Relaxed structures from a DFT study of EtOH adsorbed on Si(111), with one F on each top Si atom

They can include metastable forms and reference structures, such as a clean host or a free molecule. Learned potentials proposed many of the starting structures, and made any amorphous part.

A slab (C2F9H15OSi54), relaxed in r2SCAN+rVV10 with the first 27 atoms held:
81
Lattice="11.531 0 0 -5.7655 9.9862 0 0 0 31" pbc="T T F"
H 1.922 1.11 5
H 5.766 1.11 5
H 9.609 1.11 5
H 0 4.438 5
H 3.844 4.438 5
H 7.687 4.438 5
H -1.922 7.767 5
H 1.922 7.767 5
H 5.766 7.767 5
Si 1.922 1.11 6.495
Si 5.766 1.11 6.495
Si 9.609 1.11 6.495
Si 0 4.438 6.495
Si 3.844 4.438 6.495
Si 7.687 4.438 6.495
Si -1.922 7.767 6.495
Si 1.922 7.767 6.495
Si 5.766 7.767 6.495
Si 0 0 7.28
Si 3.844 0 7.28
Si 7.687 0 7.28
Si -1.922 3.329 7.28
Si 1.922 3.329 7.28
Si 5.766 3.329 7.28
Si -3.844 6.657 7.28
Si 0 6.657 7.28
Si 3.844 6.657 7.28
Si 0.001 0.001 9.626
Si -1.92 3.33 9.626
Si 1.919 3.327 9.624
Si 5.766 3.353 9.64
Si 3.865 6.645 9.64
Si 7.668 6.646 9.641
Si -0.003 6.66 9.621
Si -1.92 9.982 9.62
Si 1.922 9.985 9.618
Si 0 2.218 10.418
Si 3.848 2.216 10.387
Si 7.685 2.218 10.39
Si -1.924 5.552 10.405
Si 1.922 5.551 10.389
Si -3.84 8.873 10.399
Si 0.004 8.878 10.405
Si 3.843 8.873 10.394
Si 5.768 5.549 10.538
Si 3.843 2.205 12.731
Si 7.688 2.212 12.733
Si 1.909 5.553 12.733
Si -3.841 8.873 12.747
Si 3.842 8.875 12.739
Si -0.002 2.217 12.777
Si -1.923 5.553 12.755
Si 0.007 8.88 12.758
Si 5.772 5.548 12.97
Si 1.927 1.102 13.512
Si 5.768 1.116 13.505
Si 9.6 1.101 13.512
Si -0.002 4.444 13.514
Si 3.787 4.404 13.522
Si -1.915 7.774 13.507
Si 1.929 7.765 13.508
Si 7.739 4.396 13.57
Si 5.763 7.828 13.574
F 1.957 1.1 15.117
F 5.763 1.143 15.11
F 9.576 1.092 15.115
F 8.01 4.203 15.138
F 3.541 4.26 15.116
F 0.012 4.468 15.119
F 1.94 7.748 15.113
F -1.889 7.799 15.112
F 5.752 8.157 15.139
O 5.733 5.516 16.082
H 4.935 4.991 16.187
H -3.287 6.309 16.522
H 7.13 7.532 17.155
C 6.428 5.504 17.341
C 7.53 6.531 17.314
H 6.84 4.505 17.52
H 5.715 5.731 18.142
H -3.461 6.519 18.261

A slab (C2F9H15OSi54), relaxed in r2SCAN+rVV10 with the first 27 atoms held:
81
Lattice="11.531 0 0 -5.7655 9.9862 0 0 0 31" pbc="T T F"
H 1.922 1.11 5
H 5.766 1.11 5
H 9.609 1.11 5
H 0 4.438 5
H 3.844 4.438 5
H 7.687 4.438 5
H -1.922 7.767 5
H 1.922 7.767 5
H 5.766 7.767 5
Si 1.922 1.11 6.495
Si 5.766 1.11 6.495
Si 9.609 1.11 6.495
Si 0 4.438 6.495
Si 3.844 4.438 6.495
Si 7.687 4.438 6.495
Si -1.922 7.767 6.495
Si 1.922 7.767 6.495
Si 5.766 7.767 6.495
Si 0 0 7.28
Si 3.844 0 7.28
Si 7.687 0 7.28
Si -1.922 3.329 7.28
Si 1.922 3.329 7.28
Si 5.766 3.329 7.28
Si -3.844 6.657 7.28
Si 0 6.657 7.28
Si 3.844 6.657 7.28
Si 0.001 0.002 9.625
Si -1.919 3.328 9.625
Si 1.921 3.328 9.625
Si 5.766 3.352 9.639
Si 3.868 6.642 9.64
Si 7.665 6.643 9.64
Si 0.001 6.66 9.622
Si -1.918 9.983 9.621
Si 1.918 9.982 9.619
Si 0.001 2.219 10.417
Si 3.849 2.217 10.392
Si 7.685 2.216 10.387
Si -1.922 5.551 10.394
Si 1.925 5.551 10.395
Si -3.84 8.872 10.392
Si 0.001 8.875 10.418
Si 3.842 8.872 10.388
Si 5.768 5.544 10.543
Si 3.845 2.217 12.736
Si 7.688 2.214 12.728
Si -1.916 5.552 12.74
Si 1.92 5.551 12.741
Si -3.836 8.881 12.737
Si 3.837 8.881 12.732
Si 0.001 2.221 12.776
Si 0 8.878 12.778
Si 5.769 5.54 12.98
Si 1.932 1.107 13.511
Si 5.768 1.121 13.506
Si 9.601 1.106 13.507
Si 0.002 4.448 13.513
Si -1.927 7.763 13.513
Si 1.93 7.764 13.511
Si 5.765 7.828 13.536
Si 3.789 4.406 13.563
Si 7.75 4.401 13.559
F 1.953 1.089 15.115
F 9.576 1.088 15.111
F 5.774 1.16 15.114
F 3.508 4.228 15.133
F 8.04 4.201 15.124
F 0.001 4.472 15.117
F -1.953 7.751 15.119
F 1.962 7.754 15.117
F 5.754 8.124 15.126
O 5.803 5.579 15.889
H 5.707 6.464 16.256
H 5.93 3.656 16.508
C 5.758 4.63 16.967
H 4.752 4.62 17.398
H 7.802 4.918 17.581
C 6.803 4.927 18.017
H 6.63 5.906 18.472
H 6.762 4.18 18.812

A slab (C2F9H15OSi54), relaxed in r2SCAN+rVV10 with the first 27 atoms held:
81
Lattice="11.531 0 0 -5.7655 9.9862 0 0 0 31" pbc="T T F"
H 1.922 1.11 5
H 5.766 1.11 5
H 9.609 1.11 5
H 0 4.438 5
H 3.844 4.438 5
H 7.687 4.438 5
H -1.922 7.767 5
H 1.922 7.767 5
H 5.766 7.767 5
Si 1.922 1.11 6.495
Si 5.766 1.11 6.495
Si 9.609 1.11 6.495
Si 0 4.438 6.495
Si 3.844 4.438 6.495
Si 7.687 4.438 6.495
Si -1.922 7.767 6.495
Si 1.922 7.767 6.495
Si 5.766 7.767 6.495
Si 0 0 7.28
Si 3.844 0 7.28
Si 7.687 0 7.28
Si -1.922 3.329 7.28
Si 1.922 3.329 7.28
Si 5.766 3.329 7.28
Si -3.844 6.657 7.28
Si 0 6.657 7.28
Si 3.844 6.657 7.28
Si 3.843 0.027 9.64
Si -1.921 3.332 9.621
Si 1.944 3.316 9.639
Si 5.743 3.316 9.64
Si -3.839 6.655 9.622
Si -0.004 6.655 9.62
Si 3.845 6.659 9.625
Si 1.925 9.984 9.625
Si 5.765 9.984 9.625
Si 0.002 2.222 10.392
Si 7.687 2.222 10.392
Si -1.921 5.547 10.418
Si 1.919 5.545 10.388
Si 5.77 5.543 10.394
Si -3.838 8.875 10.394
Si -0.003 8.875 10.388
Si 3.846 8.875 10.417
Si 3.843 2.22 10.543
Si 0 2.22 12.737
Si 7.698 2.222 12.738
Si 1.92 5.548 12.73
Si 5.773 5.548 12.739
Si -3.84 8.871 12.739
Si 0.003 8.866 12.732
Si -1.919 5.546 12.779
Si 3.848 8.874 12.776
Si 3.841 2.222 12.98
Si 5.822 1.075 13.535
Si 9.614 1.116 13.511
Si 0.013 4.432 13.507
Si 7.683 4.433 13.513
Si -1.919 7.774 13.51
Si 1.917 7.759 13.507
Si 5.778 7.76 13.513
Si 1.868 1.075 13.564
Si 3.846 4.506 13.559
F 1.574 0.915 15.133
F 6.072 0.917 15.126
F 9.611 1.143 15.115
F 0.05 4.416 15.115
F 7.659 4.415 15.119
F 3.823 4.855 15.125
F 1.889 7.746 15.112
F 5.799 7.746 15.117
F -1.911 7.807 15.117
O 3.888 2.223 15.886
H 4.609 1.698 16.246
H 2.299 3.304 16.523
C 3.056 2.661 16.973
H 2.543 1.797 17.406
H 4.345 4.276 17.58
C 3.852 3.409 18.017
H 4.613 2.763 18.463
H 3.195 3.748 18.82

A slab (C2F9H15OSi54), relaxed in r2SCAN+rVV10 with the first 27 atoms held:
81
Lattice="11.531 0 0 -5.7655 9.9862 0 0 0 31" pbc="T T F"
H 1.922 1.11 5
H 5.766 1.11 5
H 9.609 1.11 5
H 0 4.438 5
H 3.844 4.438 5
H 7.687 4.438 5
H -1.922 7.767 5
H 1.922 7.767 5
H 5.766 7.767 5
Si 1.922 1.11 6.495
Si 5.766 1.11 6.495
Si 9.609 1.11 6.495
Si 0 4.438 6.495
Si 3.844 4.438 6.495
Si 7.687 4.438 6.495
Si -1.922 7.767 6.495
Si 1.922 7.767 6.495
Si 5.766 7.767 6.495
Si 0 0 7.28
Si 3.844 0 7.28
Si 7.687 0 7.28
Si -1.922 3.329 7.28
Si 1.922 3.329 7.28
Si 5.766 3.329 7.28
Si -3.844 6.657 7.28
Si 0 6.657 7.28
Si 3.844 6.657 7.28
Si 7.695 0.001 9.627
Si 11.521 -0.001 9.631
Si -1.921 3.329 9.629
Si 1.919 3.344 9.632
Si 5.771 3.335 9.628
Si 0.012 6.647 9.633
Si 7.681 6.647 9.632
Si 3.842 6.655 9.645
Si -1.924 9.982 9.6
Si 0.003 2.221 10.412
Si 3.844 2.211 10.36
Si 7.689 2.219 10.417
Si -1.918 5.548 10.414
Si -3.841 8.876 10.376
Si -0.005 8.878 10.366
Si 3.84 8.872 10.446
Si 5.76 5.545 10.455
Si 1.93 5.552 10.48
Si 3.853 2.219 12.687
Si -3.813 8.893 12.713
Si 0.006 8.883 12.695
Si 0.009 2.223 12.768
Si 7.689 2.22 12.774
Si -1.914 5.551 12.77
Si 5.761 5.551 12.833
Si 3.843 8.872 12.819
Si 1.945 5.562 12.872
Si 1.948 1.118 13.489
Si 5.753 1.103 13.485
Si 9.618 1.118 13.534
Si 0.002 4.437 13.543
Si 7.701 4.439 13.539
Si -1.902 7.782 13.491
Si 5.818 7.801 13.503
Si 3.858 4.382 13.573
Si 1.887 7.808 13.579
F 1.972 1.107 15.094
F 5.717 1.087 15.089
F 9.625 1.132 15.141
F 3.884 3.953 15.12
F 7.722 4.429 15.146
F -1.902 7.808 15.096
F 5.978 7.917 15.115
F 1.558 8.063 15.129
F -0.035 4.411 15.152
O 3.713 6.561 15.559
H 4.459 7.102 15.845
H 2.272 5.414 16.418
C 3 6.156 16.747
H 2.451 7.016 17.139
H 4.472 4.72 17.404
C 3.936 5.587 17.788
H 4.664 6.338 18.105
H 3.37 5.284 18.671
